r²SCAN run on As5La3O12 (R3, no. 146), (11-20) slab, another cut (remark: perhaps lowered by a distortion) finished: surface energy = 0.71 J/m2
r²SCAN run on Ge4PtRh3 (Pm, no. 6), (011) slab finished: surface energy = 1.35 J/m2
r2SCAN+rVV10 run on N4Sc5Zr (P-3m1, no. 164), (10-14) slab finished: surface energy = 1.53 J/m2
r²SCAN run on Cu2NiSi (P4/nmm, no. 129), (102) slab, no spin finished: surface energy = 1.64 J/m2
r2SCAN+rVV10 run on PbS (Cmcm, no. 63), (010) slab finished: surface energy = 0.25 J/m2
r2SCAN+rVV10 run on In6Se7 (P21/m, no. 11), (001) slab finished: surface energy = 0.34 J/m2
r²SCAN run on Hf2OsSi2 (P4/mbm, no. 127), (201) slab finished: surface energy = 2.21 J/m2
r²SCAN run on Ti3Ir2AlB4 (P63/mmc), (0001) surface finished: surface energy = 2.31 J/m2
r²SCAN run on vaterite-type BO3Y (C2/c, no. 15), (31-1) slab finished: surface energy = 0.93 J/m2
r²SCAN run on D022 TaPd3 (I4/mmm), (111) surface finished: surface energy = 2.24 J/m2
r2SCAN+rVV10 run on KIr4Al3As (P4/nmm), (001) surface finished: surface energy = 0.19 J/m2
r2SCAN+rVV10 run on Ag2BeSe4Sn (I-4, no. 82), (102) slab finished: surface energy = 0.56 J/m2
r2SCAN+rVV10 run on Cd6S4Se4Sn (P-42m, no. 111), (110) slab finished: surface energy = 0.58 J/m2
r²SCAN run on PbCu15ZnGa8Al7Te32 (P-4), (110) surface finished: surface energy = 0.32 J/m2
r²SCAN run on Zr2WCd2 (I4/mmm), (001) surface finished: surface energy = 0.97 J/m2
r²SCAN run on La2Mg2O12SbSr2Ta (P1, no. 1), (11-2) slab finished: surface energy = 1.50 J/m2